First-principles data

rhombohedral KInCl3 (potassium indium chloride) (#146), +0.5% (0001) biaxial strain / HSE06 / calculated band gap: 3.05 eV
tetragonal LaFe2Ge2 (lanthanum iron germanide) (#139) / rev-vdW-DF2 / softest optical mode frequency at q = 0 (negative if unstable): 117.3 cm⁻¹
rhombohedral In2Al3As4Sb (#160) / r2SCAN / length of lattice vector a: 4.207 Å / c-axis length: 51.49 Å / density: 4.620 g cm⁻³ / average distance from each atom to its closest neighbor: 2.508 Å
hexagonal Sc4SnO2Se (#187) / LDA / mean atomic volume: 15.1 Å³/atom